First-principles data

Calculations on BaRu2Ge2 (Fddd) (r²SCAN geometry, a < b < c setting) with LAK + Boltzmann transport with a constant relaxation time (remark: the same calculation in r2SCAN missed its lab check on Hall coefficients for a constant mean free path; the mean Hall coefficient's sign depends on the scattering that is assumed; so anisotropic that a polycrystal's value can lie far from the mean) yield a 295 K ordinary Hall coeff. (low field, B along a, − for electrons, + for holes) of 16.0 ×10⁻¹⁰ m³/C, an ordinary Hall coefficient R_0 at 295 K in a weak field parallel to b (negative for electron-like carriers) of -5.98 ×10⁻¹⁰ m³/C, a low-field ordinary R_H (295 K, H ∥ c) of -30.4 ×10⁻¹⁰ m³/C and a direction-averaged ordinary low-field Hall coefficient R_H at 295 K (negative for electrons) of -6.77 ×10⁻¹⁰ m³/C.